Compound  System  Functional  Remark  Result
interstitial H near the HfO2/Ga-terminated GaAs(001) interface  0.7 Å into the amorphous HfO2 from interface 2, the lower cation-terminated (001) face of GaAs against HfO2, bonded to 1 O at charge +1, bonded to 1 O at charge -1  r²SCAN  one site in one model; one charge is only metastable; the H stays a proton, with its electrons on the stack's own atoms; the same calculation in HSE06 missed its lab check  ε(+1/0) − E_VBM, GaAs 1.53 eV; ε(+1/-1) − E_VBM, GaAs 1.27 eV; ε(0/-1) − E_VBM, GaAs 1.01 eV
Ga dangling bond (backed by two As and one O) with Si in place of the Ga near the interface of Al2O3 on Ga-terminated GaAs(001)  in GaAs, 0.5 Å from the lower cation-terminated GaAs(001)/Al2O3 interface (no. 2)  r²SCAN  one site in one model; one charge is only metastable; the same calculation in HSE06 missed its lab check  ε(+2/+1) − E_VBM, GaAs -0.42 eV; ε(0/-2) − E_VBM, GaAs 1.57 eV